| Formula | Symmetry | Case | expt. | Theory | Remark | Result |
|---|---|---|---|---|---|---|
| Sr₂Mg₅Ga₃ | Amm2, orthorhombic | - | - | BEEF-vdW | - | density of states within about 0.4 eV of the Fermi energy 0.544 states/eV per atom |
| Ca₂VN₃ | C2/c, monoclinic | in the unit cell of Ca₂NbN₃ | - | HSE06 | - | min. optical phonon freq. at Γ (imag. as negative) -302.8 cm-1 |
| K2HgSiSe4 | I-42m | - | - | PET-OMat-S (machine-learned potential) | - | heat of formation -0.76 eV per atom |
| GaAl4Sb5 | R3m | - | - | GAM | - | orientationally averaged effective hole mass (harmonic average) 0.097 m₀ |
| WMo₂Cr | F4̄3m, cubic | ε_biax = -1.5% in the (001) plane | - | MACE-MPA-0 (machine-learned potential) | - | atomic volume 14.5 A^3/atom |
| MgZr₃N | Pmmm, orthorhombic | - | - | PET-OMAD-S (machine-learned potential) | without LO-TO splitting | highest optical phonon frequency at Γ 578 cm-1 |
| Hf₄C₂SbTe | P6̄m2, hexagonal | - | - | MS2 | - | density of states within about 0.2 eV of the Fermi energy 0.330 states/eV per atom |
| Y₂AuAg | Amm2, orthorhombic | - | - | PET-OMat-S (machine-learned potential) | - | min. optical phonon freq. at Γ (imag. as negative) 75.78 cm-1 |
| Na₆In₂As₃P | Cm, monoclinic | - | - | AM05 | - | orientationally averaged effective hole mass (harmonic average) 0.218 m₀ |
| Sr4AgAu3P2Sb2 | Imm2 | - | - | r²SCAN | - | heat of formation -0.95 eV per atom |
| Sb₄AlN₅ | I4̄m2, tetragonal | - | - | vdW-DF2 | - | density of states within about 0.2 eV of the Fermi energy 0.374 states/eV per atom |
| cubic barium fluoride | - | ε_biax = +0.8% in the (110) plane | unstrained BaF2 (Fm-3m): thermal conductivity 0.109 W/(cm K) (single crystal, 305 K) | PBEsol | - | min. optical phonon freq. at Γ (imag. as negative) 174.5 cm-1; average lattice thermal conductivity at room temperature 5.537 W/mK; direction-averaged lattice contribution to the thermal conductivity at room temperature with every element isotopically pure 5.548 W/mK |